Simulation summary

r2SCAN+rVV10 predicts that an unsupported (210) nanosheet comprising 5 cationic layers of antipolar Pbca-ZrO₂ (indices defined for lattice constants 10.1, 5.3, 5.1 Å, nothing adsorbed) (remark: not checked against measurements) has an avg. O bond length (O CN = 2, lower-E_vac side) of 2.00 Å, a mean Bader (AIM) charge per O atom bonded to 2 cations at the face whose vacuum level lies lower of -1.25 e, an avg. O bond length (O CN = 3, lower-E_vac side) of 2.12 Å and a mean Bader (AIM) charge per O atom bonded to 3 cations at the face whose vacuum level lies lower of -1.32 e.

r2SCAN+rVV10 gives a slab model of the orthorhombic Pbcn Hf₀.₅Zr₀.₅O₂ (010) surface (free-standing, 6 cation layers) (2 H₂O adsorbed on each side of the slab per 26 Å² cell, Hf and Zr on alternating planes, indexed to a 4.9 × 5.7 × 5.2 Å bulk cell) (remark: not checked against measurements; it may have no barrier to the lower form; sensitive to the arrangement of H; only metastable) an avg. O bond length (O CN = 2, lower-E_vac side) of 2.00 Å, a mean Bader (AIM) charge per O atom bonded to 2 cations at the face whose vacuum level lies lower of -1.29 e, an avg. O bond length (O CN = 3, lower-E_vac side) of 2.11 Å, a mean Bader (AIM) charge per O atom bonded to 3 cations at the face whose vacuum level lies lower of -1.34 e, an avg. bond length of OH bound to 1 cation (lower-E_vac face) of 2.10 Å and a ⟨q_Bader⟩ for OH coordinated by 1 cation on the lower-E_vac surface of -0.70 e.